Ru (0001), bare, reaction HfCl4 → HfCl3* + Cl* at a full inhibitor layer of trimethoxy(propyl)silane (bound by Si(nPr)(OMe)3 → SiC6H15O3* + ½ H2; 1.9 per nm²), 1.57 nm² cell, gas at 10 Pa by transition-state theory on r2SCAN+rVV10 (remark: not checked against measurements; from a constrained structure, not a true saddle; the inhibitors move aside, over an unknown barrier; the top may be a constrained point on the way into the layer; with estimated vibrations) → log10 of the site-normalized net reaction rate in s⁻¹ at 350 °C, with competing channels neglected 2.0
Cu (111), bare, reaction C7H5O2* → C7H5O* + O* at a full inhibitor layer of benzoic acid (bound by PhCOOH → C7H5O2* + ½ H2; 5.4 per nm²), 1.48 nm² cell by transition-state theory on r2SCAN+rVV10 (remark: this method missed its lab check on layers' densities and losses; faster ways of decomposing weren't searched; other bonds change too; the product can fall back, so it assumes a further step that takes 1 s; the products may lie far above their lowest places; with estimated vibrations) → log10 of the site-normalized net reaction rate in s⁻¹ at 150 °C, with competing channels neglected -22.9, log10 of the site-normalized net reaction rate in s⁻¹ at 250 °C, with competing channels neglected -18.6, log10 of the site-normalized net reaction rate in s⁻¹ at 350 °C, with competing channels neglected -15.7, log10 of the site-normalized net reaction rate in s⁻¹ at 450 °C, with competing channels neglected -13.5
Mo (110), bare, reaction Si(NCO)4 → Si(NCO)3* + NCO* at a full inhibitor layer of aniline (bound by aniline → C6H6N* + ½ H2; 2.6 per nm²), less one molecule per cell,, 1.54 nm² cell, gas at 10 Pa by transition-state theory on optB88-vdW//r2SCAN+rVV10 (remark: not checked against measurements; the product can fall back, so it assumes a further step that takes 1 s; with estimated vibrations) → log10 of the site-normalized net reaction rate in s⁻¹ at 150 °C, with competing channels neglected 1.3, log10 of the site-normalized net reaction rate in s⁻¹ at 250 °C, with competing channels neglected 1.1, log10 of the site-normalized net reaction rate in s⁻¹ at 350 °C, with competing channels neglected 0.9
amorphous HfO2 surface bearing 6.7 OH groups per nm², reaction Hf(NMe2)4 → HfC8H24N4(H)* (in which the surface's O-H bond parts, with what it took from the surface in brackets; Hf(NMe2)4 = tetrakis(dimethylamido)hafnium) at a full inhibitor layer of 1-octanethiol (bound by OctSH + OH* → C8H17S* + H2O; 4.2 per nm²), 1.19 nm² cell, gas at 10 Pa by transition-state theory on ωB97M-V//r2SCAN+rVV10 (remark: not checked against measurements; from a constrained structure, not a true saddle; one patch of a glass that a learned potential made; the final products' energy is unknown; with estimated vibrations) → log10 of the site-normalized net reaction rate in s⁻¹ at 150 °C, with competing channels neglected -40.0, log10 of the site-normalized net reaction rate in s⁻¹ at 250 °C, with competing channels neglected -33.4, log10 of the site-normalized net reaction rate in s⁻¹ at 350 °C, with competing channels neglected -28.9
bare Rh(111), reaction [C4H9S]* + MoO2Cl2 → Cl* + [C4H9S]MoO2Cl at a full inhibitor layer of butanethiol (bound by BuSH → C4H9S* + ½ H2; 7.0 per nm²), 0.99 nm² cell, gas at 10 Pa by transition-state theory on r2SCAN+rVV10 (remark: not checked against measurements; a lower path may exist; an inhibitor lifts off the surface, over an unknown barrier; from a constrained structure, not a true saddle; includes a rearrangement of the surface; r2SCAN+rVV10's magnetism here may be an artefact; the final products' energy is unknown; with estimated vibrations) → log10 of the site-normalized net reaction rate in s⁻¹ at 250 °C, with competing channels neglected -43.5, log10 of the site-normalized net reaction rate in s⁻¹ at 400 °C, with competing channels neglected -33.8, log10 of the site-normalized net reaction rate in s⁻¹ at 550 °C, with competing channels neglected -27.6
W (110), bare, reaction MoO2Br2 → MoO2Br* + Br* at a full inhibitor layer of bis(dimethylamino)dimethylsilane (bound by SiMe2(NMe2)2 → SiC4H12N* + C2H6N*; 1.3 per nm²), 1.48 nm² cell, gas at 10 Pa by transition-state theory on r2SCAN+rVV10 (remark: not checked against measurements; a lower path may exist; from a constrained structure, not a true saddle; other bonds change too; the inhibitors move aside, over an unknown barrier; the top may be a constrained point on the way into the layer; with estimated vibrations) → log10 of the site-normalized net reaction rate in s⁻¹ at 250 °C, with competing channels neglected 3.8, log10 of the site-normalized net reaction rate in s⁻¹ at 400 °C, with competing channels neglected 2.9, log10 of the site-normalized net reaction rate in s⁻¹ at 550 °C, with competing channels neglected 2.2
β-Si3N4(0001) with 6.0 × 10¹⁴ cm⁻² OH and 6.0 × 10¹⁴ cm⁻² NH, reaction N-H* + Mo(PhEt)2 → N-Mo(PhEt)(PhEt·H)* (Mo(PhEt)2 = bis(ethylbenzene)molybdenum), 1.50 nm² cell, gas at 10 Pa by transition-state theory on optB88-vdW//r2SCAN+rVV10 (remark: r2SCAN+rVV10 missed its lab check on sticking probabilities; a lower path may exist; a structure isn't fully relaxed; its electronic state is in doubt; the path runs on past a lower product; the product can fall back, so it assumes a further step that takes 1 s; the slab has a lower form; with estimated vibrations) → log10 of the site-normalized net reaction rate in s⁻¹ at 150 °C, with competing channels neglected -56.9, log10 of the site-normalized net reaction rate in s⁻¹ at 250 °C, with competing channels neglected -48.9, log10 of the site-normalized net reaction rate in s⁻¹ at 350 °C, with competing channels neglected -43.5, log10 of the site-normalized net reaction rate in s⁻¹ at 450 °C, with competing channels neglected -39.6
OH-terminated hexagonal La2O3(0001) at a coverage of 10.0 OH nm⁻², reaction O-H* + HfCp(NMe2)3 → O-Hf(C5H5)(NMe2)2* + HNMe2 (HfCp(NMe2)3 = (cyclopentadienyl)tris(dimethylamido)hafnium), 1.20 nm² cell, gas at 10 Pa by transition-state theory on HSE06-D3(BJ)//r2SCAN+rVV10 (remark: r2SCAN+rVV10 missed its lab check on sticking probabilities; includes a rearrangement of the surface; the slab has a lower form; the surface has many forms, and lower ones may exist) → log10 of the site-normalized net reaction rate in s⁻¹ at 150 °C, with competing channels neglected 4.1, log10 of the site-normalized net reaction rate in s⁻¹ at 250 °C, with competing channels neglected 4.1, log10 of the site-normalized net reaction rate in s⁻¹ at 350 °C, with competing channels neglected 4.0, log10 of the site-normalized net reaction rate in s⁻¹ at 450 °C, with competing channels neglected 3.4
Co (0001), bare, reaction Hf(NMe2)4 → C8H23HfN4* + H* (by C-H scission; Hf(NMe2)4 = tetrakis(dimethylamido)hafnium) at a full inhibitor layer of butylphosphonic acid (bound by BuPO3H2 → PC4H10O3* + ½ H2; 5.4 per nm²), 1.47 nm² cell, gas at 10 Pa by transition-state theory on optB88-vdW//r2SCAN+rVV10 (remark: not checked against measurements; a surface atom is drawn up, over an unknown barrier; from a constrained structure, not a true saddle; the final products' energy is unknown; with estimated vibrations) → log10 of the site-normalized net reaction rate in s⁻¹ at 150 °C, with competing channels neglected -76.2, log10 of the site-normalized net reaction rate in s⁻¹ at 250 °C, with competing channels neglected -62.7, log10 of the site-normalized net reaction rate in s⁻¹ at 350 °C, with competing channels neglected -53.5
m-ZrO2(-111) hydroxylated with 4.5 bridging OH nm⁻², reaction MoCl5 → MoCl4* + Cl* at a full inhibitor layer of ethanol (bound by EtOH + OH* → C2H5O* + H2O; 4.5 per nm²), 1.33 nm² cell, gas at 10 Pa by transition-state theory on optB88-vdW//r2SCAN+rVV10 (remark: not checked against measurements; from a constrained structure, not a true saddle; in the adsorbed product the ligand only bridges to the surface; no saddle was found; the product can fall back, so it assumes a further step that takes 1 s; with estimated vibrations) → log10 of the site-normalized net reaction rate in s⁻¹ at 250 °C, with competing channels neglected -4.5, log10 of the site-normalized net reaction rate in s⁻¹ at 400 °C, with competing channels neglected -6.6, log10 of the site-normalized net reaction rate in s⁻¹ at 550 °C, with competing channels neglected -7.9
amorphous Al2O3 surface bearing 7.2 OH groups per nm², reaction MoF6 → MoF5* + F* at a full inhibitor layer of butylphosphonic acid (bound by BuPO3H2 + OH* → PC4H10O3* + H2O; 5.4 per nm²), less one molecule per cell,, 1.11 nm² cell, gas at 10 Pa by transition-state theory on r2SCAN+rVV10 (remark: not checked against measurements; a higher saddle may lie on the way; an unconfirmed saddle; one patch of a glass that a learned potential made; the product can fall back, so it assumes a further step that takes 1 s; the reference layer relaxed to a lower form; the slab has a lower form; with estimated vibrations) → log10 of the site-normalized net reaction rate in s⁻¹ at 250 °C, with competing channels neglected -1.9
H-terminated Si(100)-(2×1), one H per surface dimer atom, reaction MoOCl4 → MoOCl3* + Cl* (opening one of the surface's Si-Si bonds), 1.18 nm² cell, gas at 10 Pa by transition-state theory on rev-vdW-DF2//r2SCAN+rVV10 (remark: this method missed its lab check on sticking probabilities; a higher saddle may lie on the way; a spin crossing wasn't calculated; an electron probably moves on adsorption; an unconfirmed saddle; from a constrained structure, not a true saddle; its electronic state is in doubt; the path was followed in a higher electronic state) → log10 of the site-normalized net reaction rate in s⁻¹ at 150 °C, with competing channels neglected -4.9, log10 of the site-normalized net reaction rate in s⁻¹ at 250 °C, with competing channels neglected -3.9, log10 of the site-normalized net reaction rate in s⁻¹ at 350 °C, with competing channels neglected -3.8, log10 of the site-normalized net reaction rate in s⁻¹ at 450 °C, with competing channels neglected -4.8
amorphous SiO2 surface bearing 4.1 OH groups per nm², reaction C4H11O2Si* + H2O → C4H12O3Si + H* at a full inhibitor layer of butyltrihydroxysilane (bound by Si(nBu)(OH)3 + H* → SiC4H11O2* + H2O; 2.8 per nm²), 1.45 nm² cell, gas at 10 Pa by transition-state theory on rev-vdW-DF2//r2SCAN+rVV10 (remark: r2SCAN+rVV10 missed its lab check on layers' densities and losses; one patch of a glass that a learned potential made; the slab has a lower form) → log10 of the site-normalized net reaction rate in s⁻¹ at 150 °C, with competing channels neglected -10.6, log10 of the site-normalized net reaction rate in s⁻¹ at 250 °C, with competing channels neglected -8.6, log10 of the site-normalized net reaction rate in s⁻¹ at 350 °C, with competing channels neglected -7.2, log10 of the site-normalized net reaction rate in s⁻¹ at 450 °C, with competing channels neglected -6.2
AlN(0001), with NH2 on three in four of the top Al atoms and NH3 on the rest, carrying the product of Mo(MeCp)(CO)2(NO) → Mo(MeCp)(CO)(NO)* + CO, reaction Mo(MeCp)(CO)(NO)* + H2 → Mo(MeCp)(CO)(NO)(H2) (which leaves the surface), 1.00 nm² cell, gas at 10 Pa by transition-state theory on optB88-vdW//r2SCAN+rVV10 (remark: not checked against measurements; the polar slab has an unscreened field) → log10 of the site-normalized net reaction rate in s⁻¹ at 150 °C, with competing channels neglected -5.9, log10 of the site-normalized net reaction rate in s⁻¹ at 250 °C, with competing channels neglected -4.0, log10 of the site-normalized net reaction rate in s⁻¹ at 350 °C, with competing channels neglected -2.8, log10 of the site-normalized net reaction rate in s⁻¹ at 450 °C, with competing channels neglected -1.9
bare cubic TaN(100), distorted, reaction Hf(NMe2)4 → C8H23HfN4* + H* (by C-H scission, on the surface's metal atoms; Hf(NMe2)4 = tetrakis(dimethylamido)hafnium), 1.54 nm² cell, gas at 10 Pa by transition-state theory on rev-vdW-DF2//r2SCAN+rVV10 (remark: this method missed its lab check on sticking probabilities; a structure isn't fully relaxed; assumes that the H is carried off; includes a rearrangement of the surface; its electronic state is in doubt; the ideal slab's distortion is peculiar to this cell) → log10 of the site-normalized net reaction rate in s⁻¹ at 150 °C, with competing channels neglected 4.1, log10 of the site-normalized net reaction rate in s⁻¹ at 250 °C, with competing channels neglected 4.1, log10 of the site-normalized net reaction rate in s⁻¹ at 350 °C, with competing channels neglected 4.0, log10 of the site-normalized net reaction rate in s⁻¹ at 450 °C, with competing channels neglected 4.0
disordered RuO2 on Ru(0001) with an OH density of 3.8 nm⁻² (ruthenium native-oxide model), reaction [C5H7O2]* + Ru(tmm)(CO)3 → [C5H7O2]Ru(tmm)(CO)2* + CO (Ru(tmm)(CO)3 = tricarbonyl(trimethylenemethane)ruthenium) at a full inhibitor layer of acetylacetone (enol) (bound by Hacac + OH* → C5H7O2* + H2O; 2.5 per nm²), less one molecule per cell,, 1.57 nm² cell, gas at 10 Pa by transition-state theory on optB88-vdW//r2SCAN+rVV10 (remark: not checked against measurements; a structure isn't fully relaxed; an upper limit; from a constrained structure, not a true saddle; its electronic state is in doubt; one patch of a glass that a learned potential made; the final products' energy is unknown; the true top may be higher; with estimated vibrations) → log10 of the site-normalized net reaction rate in s⁻¹ at 150 °C, with competing channels neglected -20.8, log10 of the site-normalized net reaction rate in s⁻¹ at 250 °C, with competing channels neglected -17.1, log10 of the site-normalized net reaction rate in s⁻¹ at 350 °C, with competing channels neglected -14.5
bare NiAl(110), reaction [C4H9S]* + Hf(NMe2)4 → NMe2* + [C4H9S]Hf(NMe2)3 (Hf(NMe2)4 = tetrakis(dimethylamido)hafnium) at a full inhibitor layer of butanethiol (bound by BuSH → C4H9S* + ½ H2; 6.5 per nm²), less one molecule per cell,, 0.92 nm² cell, gas at 10 Pa by transition-state theory on optB88-vdW//r2SCAN+rVV10 (remark: not checked against measurements; a lower path may exist; a surface atom is drawn up, over an unknown barrier; an inhibitor lifts off the surface, over an unknown barrier; from a constrained structure, not a true saddle; the final products' energy is unknown; the reference layer relaxed to a lower form; with estimated vibrations) → log10 of the site-normalized net reaction rate in s⁻¹ at 150 °C, with competing channels neglected -26.8, log10 of the site-normalized net reaction rate in s⁻¹ at 250 °C, with competing channels neglected -23.0, log10 of the site-normalized net reaction rate in s⁻¹ at 350 °C, with competing channels neglected -20.4
W native oxide, modeled as a-WO3 with 4.1 OH/nm², reaction Ru(tmm)(CO)3 → Ru(tmm)(CO)2* + CO (Ru(tmm)(CO)3 = tricarbonyl(trimethylenemethane)ruthenium) at a full inhibitor layer of 3-hexyne (bound by hexyne + H* → C6H11*; 2.7 per nm²), less one molecule per cell,, 1.46 nm² cell, gas at 10 Pa by transition-state theory on optB88-vdW//r2SCAN+rVV10 (remark: not checked against measurements; from a constrained structure, not a true saddle; one patch of a glass that a learned potential made; with estimated vibrations) → log10 of the site-normalized net reaction rate in s⁻¹ at 150 °C, with competing channels neglected -13.6, log10 of the site-normalized net reaction rate in s⁻¹ at 250 °C, with competing channels neglected -11.1, log10 of the site-normalized net reaction rate in s⁻¹ at 350 °C, with competing channels neglected -9.4
bare TiN(100) surface, reaction Mo(CO)6 → Mo(CO)5* + CO* at a full inhibitor layer of 1,3-dimethylimidazol-2-ylidene (bound by IMe → C5H7N2* + ½ H2; 3.4 per nm²), 1.78 nm² cell, gas at 10 Pa by transition-state theory on optB88-vdW//r2SCAN+rVV10 (remark: not checked against measurements; a product has no bond to the surface, and might desorb; an unconfirmed saddle; its electronic state is in doubt; the adsorbed precursor is ionized, so this holds only at about one per cell; the product can fall back, so it assumes a further step that takes 1 s; with estimated vibrations) → log10 of the site-normalized net reaction rate in s⁻¹ at 150 °C, with competing channels neglected -5.4, log10 of the site-normalized net reaction rate in s⁻¹ at 250 °C, with competing channels neglected -7.4, log10 of the site-normalized net reaction rate in s⁻¹ at 350 °C, with competing channels neglected -8.7
wurtzite-type CoO(0001) surface with a bridging OH coverage of 5.7 nm⁻² (model of the native oxide of Co), reaction O-H* + Ru(EtCp)2 → O-Ru(EtCp)* + EtCpH (Ru(EtCp)2 = bis(ethylcyclopentadienyl)ruthenium) at a full inhibitor layer of 3-hexyne (bound by hexyne + H* → C6H11*; 2.8 per nm²), less one molecule per cell,, 1.40 nm² cell, gas at 10 Pa by transition-state theory on rev-vdW-DF2//r2SCAN+rVV10 (remark: not checked against measurements; this method nearly closes the oxide's gap; with estimated vibrations) → log10 of the site-normalized net reaction rate in s⁻¹ at 150 °C, with competing channels neglected -23.6, log10 of the site-normalized net reaction rate in s⁻¹ at 250 °C, with competing channels neglected -19.3, log10 of the site-normalized net reaction rate in s⁻¹ at 350 °C, with competing channels neglected -16.4
clean NiSi(010) (Pnma setting, b the shortest axis), reaction Hf(NMe2)4 → C8H23HfN4* + H* (by C-H scission; Hf(NMe2)4 = tetrakis(dimethylamido)hafnium), 1.13 nm² cell, gas at 10 Pa by transition-state theory on optB88-vdW//r2SCAN+rVV10 (remark: r2SCAN+rVV10 missed its lab check on sticking probabilities; assumes that the H is carried off; crowded by its periodic images; the slab has a lower form; with estimated vibrations) → log10 of the site-normalized net reaction rate in s⁻¹ at 150 °C, with competing channels neglected -4.7, log10 of the site-normalized net reaction rate in s⁻¹ at 250 °C, with competing channels neglected -1.4, log10 of the site-normalized net reaction rate in s⁻¹ at 350 °C, with competing channels neglected 0.8, log10 of the site-normalized net reaction rate in s⁻¹ at 450 °C, with competing channels neglected 2.2